cubic calcium difluoride, hafnium interstitial migration, path: the lowest for long-range travel, charge +2; DFT-PBEsol (remark: a rival form or path lies close; the supercell may bias an open shell's anisotropy; not checked against measurements); dE_m/dε for in-plane biaxial strain, (001) plane (ε > 0 in tension, min. over orientations): -150 meV/%; highest slope of migration energy vs. tensile biaxial strain in the (001) plane among hop orientations: -53 meV/%; minimum strain derivative of the migration barrier over orientations, uniaxial stress along [110] (tensile strain positive): -93 meV/%; largest (most positive) strain coefficient of the migration energy among orientations, under uniaxial tension along [110]: 65 meV/%
anatase titanium(IV) oxide (I41/amd), nickel interstitial migration, path: the lowest for long-range travel, charge +2; DFT-PBEsol (remark: a rival form or path lies close; the supercell may bias an open shell's anisotropy; not checked against measurements); ∂E_m/∂ε_biax in the (001) plane, tensile strain positive: 67 meV/%; minimum strain derivative of the migration barrier over orientations, uniaxial stress along [100] (tensile strain positive): -19 meV/%; largest (most positive) strain coefficient of the migration energy among orientations, under uniaxial tension along [100]: 75 meV/%